[r2SCAN+rVV10] amorphous SiO2 surface model (OH coverage = 4.1 nm⁻²), loss peak (mostly the bend of OH bonded to Si) in the infrared difference spectrum (after less before, reacting groups only, field normal to the surface, 20 cm-1 line width) of the step O-H* + O-Ru(EtCp)* → (O)2Ru* + EtCpH (earlier: Ru(EtCp)(dmpd) binds at O-H and loses dmpd as Hdmpd; dmpd = 2,4-dimethylpentadienyl), 1.5 nm² surface cell (remark: such values missed their lab check in r2SCAN+rVV10; one small patch, and a learned potential made the glass; the product may have lower forms): harmonic wavenumber = 1171 cm-1